DFT results

According to HSE06, (C<sub>8</sub>H<sub>14</sub>N<sub>2</sub>)Br<sub>2</sub> (space group No. 2) has a theoretical direct band gap of 4.73 eV and a theoretical energy gap including spin-orbit interaction of 4.63 eV. At the r2SCAN level, Al<sub>4</sub>Ni<sub>12</sub>C (space group No. 123) shows a Ni 3d PDOS per atom integrated over occupied states of 8.8, a normalized first moment of the occupied Ni 3d projected density of states about E<sub>F</sub> of -2.21 eV, an Al 3p PDOS per atom integrated over occupied states of 2.4, a normalized first moment of the occupied Al 3p projected density of states about E<sub>F</sub> of -4.36 eV, a C 2p PDOS per atom integrated over occupied states of 3.5 and a normalized first moment of the occupied C 2p projected density of states about E<sub>F</sub> of -6.64 eV. According to HSE06, MoU<sub>3</sub>K<sub>4</sub>O<sub>12</sub> (space group No. 139) has a maximum magnitude of the atomic-sphere moment μ(Mo) of 1.74 Bohr magnetons and a maximum magnitude of the atomic-sphere moment μ(U) of 0.88 Bohr magnetons. At the r2SCAN level, FeCrV<sub>2</sub> (space group No. 225) shows a shortest V–Cr bond length of 2.55 Å and a shortest V–Fe bond length of 2.55 Å. At the r2SCAN level, troilite (iron monosulfide) shows a Fe 3d PDOS per atom integrated over occupied states of 6.5, a VBM-referenced center of mass of the occupied Fe 3d partial DOS of -3.06 eV, a S 3p PDOS per atom integrated over occupied states of 4.9 and a VBM-referenced center of mass of the occupied S 3p partial DOS of -4.12 eV. According to r2SCAN+rVV10, PuAg<sub>2</sub>SrCl<sub>8</sub> (space group No. 2) has a ΔE<sub>f</sub> of -1.80 eV per atom. According to r2SCAN+rVV10 shifted to the HSE06 gap, SnZn<sub>2</sub>Rb<sub>2</sub>Te<sub>4</sub> (space group No. 12) has an index of refraction at 589 nm almost perpendicular to the ab-plane of 3.03, a RI at 589 nm (vibration direction 6° from a) of 3.31 and a refractive index along the b axis at 589 nm of 3.35. According to HSE06, Am<sub>3</sub>SbTe<sub>2</sub> (space group No. 71) has a theoretical band gap in one spin channel of 1.25 eV. According to r2SCAN+rVV10, AuIr<sub>2</sub>La<sub>4</sub> (space group No. 166) has a volume of 30.3 Å3/atom. According to r2SCAN, CeCaLi<sub>6</sub>O<sub>6</sub> (space group No. 163) has a Ca quadrupolar coupling constant C<sub>Q</sub> (absolute value) of 1.07 MHz, a max. NQR freq. (Ca) of 0.229 MHz, a principal EFG component V<sub>zz</sub> at the Ce site of -15.7 ×10²¹ V/m², an electric field gradient asymmetry η at the cerium nucleus of 0.00, a principal EFG component V<sub>zz</sub> at the O site of 1.53 ×10²¹ V/m² and an electric field gradient asymmetry η at the oxygen nucleus of 0.50. According to r2SCAN+rVV10, C<sub>9</sub>H<sub>20</sub>Cl<sub>2</sub>O<sub>4</sub>Ti (space group No. 2) has a principal EFG component V<sub>zz</sub> at the Ti site of -5.79 ×10²¹ V/m², an electric field gradient asymmetry η at the titanium nucleus of 0.47, a Ti quadrupolar coupling constant C<sub>Q</sub> (absolute value) of 34.6 MHz and a max. NQR freq. (Ti) of 7.25 MHz. At the r2SCAN level, Hf<sub>2</sub>PN (space group No. 194) shows an imaginary part of the dielectric constant due to interband transitions at 3 eV of 16 and an imaginary part of the dielectric constant due to interband transitions at 5 eV of 7.1.